Calculations on BaIn2AgZn in I4mm (on the lattice of BaMg2AgZn) with DFT-r2SCAN (remark: without LO-TO splitting) yield a top optical phonon of 133 cm-1. Calculations on CoNi3Al2 in P2/m with DFT-r2SCAN (remark: without LO-TO splitting) yield a top optical phonon of 357 cm-1. With DFT-r2SCAN, we obtain for BaMg2As2O8 in R-3 (remark: without LO-TO splitting) a top optical phonon of 909 cm-1. Calculations on BaSrHf2O6 in R3 (at 5 GPa) with DFT-r2SCAN (remark: without LO-TO splitting) yield a top optical phonon of 701 cm-1. Calculations on Zn2HgSe2Te in Cm with PET-MAD-S 1.6 (machine-learned potential) (remark: without LO-TO splitting) yield a top optical phonon of 211 cm-1. With PET-OMat-S (machine-learned potential), we obtain for V3Zn6Al2Ga in C2/m (-2.25% biaxial strain in the (001) plane, other dimensions held) (remark: without LO-TO splitting) a top optical phonon of 364 cm-1. With PET-OMAD-S (machine-learned potential), we obtain for Ba2SiS4 in Ama2 (remark: without LO-TO splitting) a top optical phonon of 505 cm-1. Calculations on BaSr2Cu in P4mm with DFT-PBEsol (remark: without LO-TO splitting) yield a top optical phonon of 112 cm-1. Calculations on BiSb3O8 in C2 (+3% biaxial strain in the (001) plane, other dimensions held) with DFT-PBEsol (remark: without LO-TO splitting) yield a top optical phonon of 710 cm-1. Calculations on ZrSnSe4 in C2/m (on the lattice of ZrTiSe4) with r2SCAN+rVV10 (remark: without LO-TO splitting) yield a top optical phonon of 270 cm-1. With rev-vdW-DF2, we obtain for Sr2Pd in Fm-3m (remark: without LO-TO splitting) a top optical phonon of 130 cm-1. Calculations on CdHOBr in P63mc (+4.5% biaxial strain in the (0001) plane, other dimensions held) with DFT-PBEsol (remark: without LO-TO splitting) yield a top optical phonon of 3563 cm-1.